[r2SCAN on r2SCAN+rVV10 geometries] hydroxylated (-111) face of monoclinic-phase ZrO2 bearing 4.5 bridging OH groups per square nanometer, W atom (bonded to 6 F, and to 2 O of the surface) of intact adsorbed WF6, coverage 0.75 × 10¹⁴ cm⁻² (remark: a bond of the surface opens; less sure, as electrons probably drifted into a level that the hole pulls down): final-state Bader charge of W, including the core-hole charge = 3.11 e, change in adsorbate Bader electron population from the ground state to the core-hole state (overestimates electron transfer) = 0.64